According to DFT-PBEsol, BaCaCdP2 (Cmc2_1) has a ΔE_f of -0.97 eV per atom.
At the DFT-PBEsol level, Cs2CAs2 (I4/mmm) shows a hole effective mass m_h* harmonically averaged over directions of 1.048 mₑ and a median energy of optical excitations of 2.756 eV.
According to optPBE-vdW, Au2ZnIn3 (Pn-3m) has a bulk modulus of 48 GPa.
According to DFT (LDA), GeMoSe3Te (Pm) has an electronic density of states near the Fermi level (within about 0.2 eV) of 0.465 states/eV per atom.
At the HSE06+D3(BJ) level, BiAt3 (R-3) (remark: without LO-TO splitting) shows a highest phonon wavenumber at q = 0 (without LO–TO splitting) of 126 cm⁻¹.
According to PBEsol+D3(BJ), Na6AsPS8 (Pm) (uniaxially strained by -1% along [001]) has a calculated band gap of 2.20 eV.
At the DFT (LDA) level, SnAl2O4 (Cmcm) shows an atomic volume of 10.2 Å3/atom.
At the EV93 level, BaSr2Mg3O6 (C2) shows a hole effective mass m_h* harmonically averaged over directions of 3.010 mₑ.